First-principles data

pair of bare Mo(110) and, as its reference, amorphous SiO₂ with 4.1 OH/nm², initial uptake of Mo(CO)6 after the inhibitor benzotriazole (100 Pa; a full layer wherever it stays), precursor at 10 Pa
functional: transition-state theory on optB88-vdW//r2SCAN+rVV10 (no better than guessing on published processes)
remark: r2SCAN+rVV10 missed its lab check on sticking probabilities; first steps on ideal surfaces, not a film's selectivity; one patch of a glass that a learned potential made; the limits are for a further step that takes 1 s or no time; the slab has a lower form; this approach missed its lab check on selectivity; uptake on Mo(110) is rough; uptake on SiO2 may be too low
lower limit of log10 of the uptake-rate ratio Mo(110)/SiO₂ at 250 °C: 7.1
lower limit of log10 of the uptake-rate ratio Mo(110)/SiO₂ at 350 °C: 3.6
upper end of the range of log10(rate on Mo(110) / rate on SiO₂) for uptake at 250 °C: 10.0
upper end of the range of log10(rate on Mo(110) / rate on SiO₂) for uptake at 350 °C: 8.9